{"formula": "Br2 Ni1", "sg": "No. 166", "xc": "r2SCAN+U+rVV10", "m_e* [m0]": 3.00}
{"formula": "SiP2O7", "sg": "Pa-3", "xc": "r²SCAN", "m_e* [m0]": 0.53}
{"formula": "monoclinic Ba₂BiSbO₆", "xc": "r²SCAN", "m_e* [m0]": 0.36}
{"formula": "Ca3 Sn1 Te4", "sg": "No. 123", "xc": "r2SCAN+rVV10", "m_e* [m0]": 0.18}
{"formula": "orthorhombic SnF₂", "xc": "r²SCAN", "m_e* [m0]": 0.73}
{"formula": "Cs3 Dy1 Tb2 Te6", "sg": "No. 12", "xc": "r2SCAN+rVV10", "m_e* [m0]": 0.45}
{"formula": "Cs2UI5Br", "sg": "Cm", "xc": "r2SCAN+U", "m_e* [m0]": 30.00}
{"formula": "Li3 Se3 Y1", "sg": "No. 148", "xc": "r²SCAN", "m_e* [m0]": 1.20}
{"formula": "RbLi2(IO3)3", "sg": "P21/c", "xc": "r²SCAN", "m_e* [m0]": 5.30}
{"formula": "Ba3 Ga1 O5", "sg": "No. 140", "xc": "HSE06", "m_e* [m0]": 1.70}
{"formula": "Cl1 Li5 S2", "sg": "No. 14", "xc": "r²SCAN", "m_e* [m0]": 0.49}
{"formula": "Cs2 Pa1 Sc2 Te6", "sg": "No. 12", "xc": "r2SCAN+rVV10", "m_e* [m0]": 1.30}
{"formula": "TlHg6Se4Br5", "sg": "I4/m", "xc": "r2SCAN+rVV10", "m_e* [m0]": 0.39}
{"formula": "Lu3 O24 Y13", "sg": "No. 1", "xc": "r²SCAN", "m_e* [m0]": 0.55}
{"formula": "Cr1 Cs2 Na1 O4", "sg": "No. 4", "xc": "r2SCAN+U", "m_e* [m0]": 15.00}
{"formula": "Br6 Tl2 V1", "sg": "No. 12", "xc": "r2SCAN+U+rVV10", "m_e* [m0]": 1.40}